Calculated properties

Compound & Symmetry & Theory & Shear modulus [GPa] & Young's modulus [GPa] & Poisson ratio & Density [g/cm³] & Hydrostatic bulk modulus [GPa] & Universal anisotropy index \\
\hline
Pd2TiIn & Fm-3m & DFT (r2SCAN) & 30.0 & 84.7 & 0.41 & 9.51 & 158 & 7.8 \\